{"formula": "Ti2Co5AlB2", "sg": "P4/mbm", "xc": "r2SCAN", "occupation n_3d per Ti atom": 2.8, "band center ε_3d − EF of occupied Ti states [eV]": -2.69, "occupation n_3d per Co atom": 7.9, "band center ε_3d − EF of occupied Co states [eV]": -2.48, "occupation n_3p per Al atom": 2.5, "band center ε_3p − EF of occupied Al states [eV]": -3.91}
{"formula": "tetragonal MgMn2Pd5", "sg": "I4/mmm, No. 139", "xc": "r2SCAN", "occupation n_3d per Mn atom": 5.4, "band center ε_3d − EF of occupied Mn states [eV]": -3.47, "occupation n_4d per Pd atom": 9.5, "band center ε_4d − EF of occupied Pd states [eV]": -2.97}
{"formula": "cubic Ba2MgPtO6", "sg": "Fm-3m, No. 225", "xc": "r2SCAN", "occupation n_5p per Ba atom": 5.9, "band center ε_5p − EF of occupied Ba states [eV]": -10.66, "occupation n_5d per Pt atom": 7.1, "band center ε_5d − EF of occupied Pt states [eV]": -5.31, "occupation n_2p per O atom": 5.1, "band center ε_2p − EF of occupied O states [eV]": -2.50}
{"formula": "C13H18N4O3", "sg": "C2/c", "xc": "r2SCAN+rVV10", "occupation n_2p per N atom": 3.6, "normalized first moment of the occupied N 2p projected density of states about the VBM [eV]": -4.22}